Calculated properties

At the r²SCAN level, the (110) calcium pyrotantalate surface (space group Cmc21, No. 36) (CaO-terminated, with O beneath) shows an E_surf of 1.2 J/m^2.
According to r²SCAN, Na migration by the interstitial mechanism in BeO (space group P63mc) (wurtzite, charge +1) has a migration barrier in the (0 0 1) plane of 0.63 eV and an upper bound on the 3D migration barrier of 1.58 eV.
According to HSE06, a Ca-on-Ga antisite defect in Ca5 Ga6 O14 (space group Cmc21, No. 36) (Wyckoff position 8b at (0.24, 0.1, 0.27)) (remark: further charges may be stable) has a (0/−) CTL above the VBM of 0.97 eV and a (0/−) CTL below the CBM of 3.94 eV.
According to r²SCAN, a dilute Ba solute in TaMoN (space group P4/nmm) (remark: it replaces Ta; with a chemical potential of -1.63 eV for the replaced atom) has a solution energy relative to the elemental solute of 3.93 eV.